Pt-Cu-Zn compound Pt4Cu3Zn (No. 139) by r2SCAN -> interband contribution to ε2 at 0.5 eV 113, interband contribution to ε2 at 0.75 eV 50, interband contribution to ε2 at 1 eV 30, interband contribution to ε2 at 1.25 eV 26, interband contribution to ε2 at 1.5 eV 22, interband contribution to ε2 at 2 eV 14
Ni7AlSb2As2 (No. 139) by r2SCAN -> interband contribution to ε2 at 3 eV 11, interband contribution to ε2 at 5 eV 7.2
ordered AgGa1.5Al0.5 (No. 12) by r2SCAN -> interband contribution to ε2 at 3 eV 13, interband contribution to ε2 at 5 eV 2.9
Y-Pd-Sn compound YPd2Sn (No. 194) by r2SCAN -> interband contribution to ε2 at 3 eV 9.8, interband contribution to ε2 at 5 eV 9.7
LaNi2Ge (lanthanum nickel germanide) (No. 194) by r2SCAN -> interband contribution to ε2 at 3 eV 11, interband contribution to ε2 at 5 eV 7.9
Cs2BH4 (No. 11) by r2SCAN+rVV10 -> interband contribution to ε2 at 3 eV 0.20, interband contribution to ε2 at 5 eV 0.25
Y-Pd-Bi compound YPd9Bi2 (No. 123) by r2SCAN -> interband contribution to ε2 at 3 eV 14, interband contribution to ε2 at 5 eV 7.8
Ti-Rh-Cu compound Ti2Rh9Cu (No. 123) by r2SCAN -> interband contribution to ε2 at 0.5 eV 116, interband contribution to ε2 at 0.75 eV 90, interband contribution to ε2 at 1 eV 74, interband contribution to ε2 at 1.25 eV 62, interband contribution to ε2 at 1.5 eV 52, interband contribution to ε2 at 2 eV 33
Y4AlSe2S (No. 10) by r2SCAN -> interband contribution to ε2 at 0.5 eV 21, interband contribution to ε2 at 0.75 eV 22, interband contribution to ε2 at 1 eV 19, interband contribution to ε2 at 1.25 eV 15, interband contribution to ε2 at 1.5 eV 12, interband contribution to ε2 at 2 eV 9.0
La-Mg-Rh compound LaMg9Rh2 (No. 141) by r2SCAN -> interband contribution to ε2 at 0.5 eV 120, interband contribution to ε2 at 0.75 eV 63, interband contribution to ε2 at 1 eV 36, interband contribution to ε2 at 1.25 eV 32, interband contribution to ε2 at 1.5 eV 23, interband contribution to ε2 at 2 eV 17
Ca-Mg-Zn compound Ca2Mg3Zn4 (No. 64) by r2SCAN -> interband contribution to ε2 at 3 eV 6.8, interband contribution to ε2 at 5 eV 3.2
Ba2Au3SnSb4 (barium gold tin antimonide) (No. 115) by r2SCAN+rVV10 -> interband contribution to ε2 at 0.5 eV 35, interband contribution to ε2 at 0.75 eV 17, interband contribution to ε2 at 1 eV 21, interband contribution to ε2 at 1.25 eV 19, interband contribution to ε2 at 1.5 eV 19, interband contribution to ε2 at 2 eV 19
La4SbPSe2 (No. 10) by r2SCAN+rVV10 -> interband contribution to ε2 at 3 eV 6.0, interband contribution to ε2 at 5 eV 7.2
La-Pd-Ga compound LaPd8Ga4 (No. 139) by r2SCAN -> interband contribution to ε2 at 3 eV 12, interband contribution to ε2 at 5 eV 6.4
MgVB4 (magnesium vanadium boride) (No. 191) by r2SCAN -> interband contribution to ε2 at 3 eV 12, interband contribution to ε2 at 5 eV 6.4
VZn2In (P4/mmm) by r2SCAN -> interband contribution to ε2 at 3 eV 18, interband contribution to ε2 at 5 eV 13
BaY2Zn3 (P4/mmm) by r2SCAN -> interband contribution to ε2 at 3 eV 9.6, interband contribution to ε2 at 5 eV 5.0
Rh-Nb-In compound Rh2NbIn (No. 139) by r2SCAN -> interband contribution to ε2 at 0.5 eV 46, interband contribution to ε2 at 0.75 eV 29, interband contribution to ε2 at 1 eV 25, interband contribution to ε2 at 1.25 eV 24, interband contribution to ε2 at 1.5 eV 22, interband contribution to ε2 at 2 eV 26
Ru-Ir compound RuIr3 (No. 221) by r2SCAN -> interband contribution to ε2 at 0.5 eV 46, interband contribution to ε2 at 0.75 eV 51, interband contribution to ε2 at 1 eV 49, interband contribution to ε2 at 1.25 eV 41, interband contribution to ε2 at 1.5 eV 40, interband contribution to ε2 at 2 eV 40
Y6C2AsSe3 (No. 12) by r2SCAN -> interband contribution to ε2 at 3 eV 5.3, interband contribution to ε2 at 5 eV 8.1
Rh4Si3P (No. 6) by r2SCAN -> interband contribution to ε2 at 3 eV 17, interband contribution to ε2 at 5 eV 11
3C-BaRuO3 by r2SCAN -> interband contribution to ε2 at 3 eV 6.6, interband contribution to ε2 at 5 eV 4.5
Mg-Pd-Ag-Au compound MgPdAgAu (No. 216) by r2SCAN -> interband contribution to ε2 at 3 eV 7.1, interband contribution to ε2 at 5 eV 3.7
Ca2Cu15Ga2 (R-3m) by r2SCAN -> interband contribution to ε2 at 0.5 eV 165, interband contribution to ε2 at 0.75 eV 73, interband contribution to ε2 at 1 eV 42, interband contribution to ε2 at 1.25 eV 26, interband contribution to ε2 at 1.5 eV 15, interband contribution to ε2 at 2 eV 11
CaGaGe (calcium gallium germanide) (No. 44) by r2SCAN -> interband contribution to ε2 at 3 eV 16, interband contribution to ε2 at 5 eV 6.7
LaSbO (I4/mmm) by r2SCAN -> interband contribution to ε2 at 3 eV 4.1, interband contribution to ε2 at 5 eV 4.7
Y6BiSb3Se2 (C2/m) by r2SCAN+rVV10 -> interband contribution to ε2 at 0.5 eV 4.2, interband contribution to ε2 at 0.75 eV 1.6, interband contribution to ε2 at 1 eV 2.2, interband contribution to ε2 at 1.25 eV 3.9, interband contribution to ε2 at 1.5 eV 5.1, interband contribution to ε2 at 2 eV 6.8
Ca-Mg-Pd compound Ca2MgPd2 (No. 127) by r2SCAN -> interband contribution to ε2 at 3 eV 6.3, interband contribution to ε2 at 5 eV 3.3
Sc8As3PS3 (R-3m) by r2SCAN -> interband contribution to ε2 at 0.5 eV 43, interband contribution to ε2 at 0.75 eV 22, interband contribution to ε2 at 1 eV 19, interband contribution to ε2 at 1.25 eV 9.8, interband contribution to ε2 at 1.5 eV 7.5, interband contribution to ε2 at 2 eV 6.5
BaPdGa3 (Cmcm) by r2SCAN -> interband contribution to ε2 at 3 eV 9.8, interband contribution to ε2 at 5 eV 6.7
TiCoPt6 (P4/mmm) by r2SCAN -> interband contribution to ε2 at 0.5 eV 24, interband contribution to ε2 at 0.75 eV 39, interband contribution to ε2 at 1 eV 40, interband contribution to ε2 at 1.25 eV 51, interband contribution to ε2 at 1.5 eV 46, interband contribution to ε2 at 2 eV 43
Fe3Co5 (I4mm) by r2SCAN -> interband contribution to ε2 at 3 eV 18, interband contribution to ε2 at 5 eV 4.9